Calculated properties

| Crystal | Symmetry | Functional | Result |
|---|---|---|---|
| monoclinic TlLiK2I4 | P2/m, no. 10 | DFT-PBEsol | direction-averaged hole mass mh (harmonic mean) 0.936 m_0; Hill shear modulus 7.08 GPa; Young's modulus (Voigt–Reuss–Hill average) 18.43 GPa; Poisson's ratio (Voigt–Reuss–Hill average) 0.301; polycrystalline longitudinal sound velocity 2.403 km/s |
| hexagonal Al3PAs2 | P63mc, no. 186 | LAK | direction-averaged hole mass mh (harmonic mean) 0.375 m_0 |
| tetragonal Sr4GeS5 | I4, no. 79 | DFT-r2SCAN | direction-averaged hole mass mh (harmonic mean) 1.806 m_0 |
| tetragonal AlGa2In2P5 | I-4m2, no. 119 | DFT-PBEsol | direction-averaged hole mass mh (harmonic mean) 0.211 m_0; Hill shear modulus 41.38 GPa; Young's modulus (Voigt–Reuss–Hill average) 105.3 GPa; elastic stiffness constant C11 141.0 GPa; elastic stiffness constant C12 32.28 GPa |
| triclinic AlInCu2Se2S2 | P1, no. 1 | DFT-PBEsol | direction-averaged hole mass mh (harmonic mean) 0.386 m_0; Hill shear modulus 28.00 GPa; Young's modulus (Voigt–Reuss–Hill average) 74.69 GPa; max. Γ phonon freq. (computed cell) 413.3 1/cm; excess enthalpy over a mechanical mixture of I-4 Cu2InAlS4 and I-4 Cu2InAlSe4 2.543 meV atom⁻¹; Poisson's ratio (Voigt–Reuss–Hill average) 0.334 |
| tetragonal SnAlAgTe4 | I-4, no. 82 | BEEF-vdW | direction-averaged hole mass mh (harmonic mean) 0.230 m_0 |
| tetragonal HfBa2Se4 | I4/mmm, no. 139 | PBEsol+D3(BJ) | direction-averaged hole mass mh (harmonic mean) 0.691 m_0; Hill shear modulus 26.97 GPa; Young's modulus (Voigt–Reuss–Hill average) 70.06 GPa; elastic stiffness constant C11 126.7 GPa; elastic stiffness constant C12 21.40 GPa |
| rhombohedral PbLa2SrO6 | R-3, no. 148 | DFT-PBEsol | direction-averaged hole mass mh (harmonic mean) 1.138 m_0; Hill shear modulus 41.99 GPa; Young's modulus (Voigt–Reuss–Hill average) 107.7 GPa; elastic stiffness constant C11 182.9 GPa; elastic stiffness constant C12 83.99 GPa |
| cubic PbCoNb | F-43m, no. 216 | DFT-r2SCAN | direction-averaged hole mass mh (harmonic mean) 1.263 m_0 |
| Ag2HSeI | P21/m | TASK | direction-averaged hole mass mh (harmonic mean) 0.617 m_0 |
| monoclinic RbCsH2Te2 | Pm, no. 6 | DFT-r2SCAN | direction-averaged hole mass mh (harmonic mean) 0.821 m_0 |
| rhombohedral ZnPdLu2O6 | R-3, no. 148 | BEEF-vdW | direction-averaged hole mass mh (harmonic mean) 1.782 m_0; max. Γ phonon freq. (computed cell) 575.7 1/cm |
| rhombohedral Ca2SrTeO6 | R-3, no. 148 | r²SCAN+D4 | direction-averaged hole mass mh (harmonic mean) 2.716 m_0 |
| Ba4H4IBr3 | I4mm | DFT-PBEsol | direction-averaged hole mass mh (harmonic mean) 0.827 m_0; Hill shear modulus 16.55 GPa; Young's modulus (Voigt–Reuss–Hill average) 42.38 GPa; elastic stiffness constant C11 63.70 GPa; elastic stiffness constant C12 18.09 GPa |
| monoclinic Sr3Ba3O2Se4 | C2, no. 5 | DFT-PBEsol | direction-averaged hole mass mh (harmonic mean) 0.475 m_0 |
| tetragonal ZnAgCuGeS4 | I-4, no. 82 | GAM | direction-averaged hole mass mh (harmonic mean) 0.511 m_0; Hill shear modulus 25.33 GPa; Young's modulus (Voigt–Reuss–Hill average) 65.68 GPa; elastic stiffness constant C11 76.72 GPa; elastic stiffness constant C12 43.74 GPa |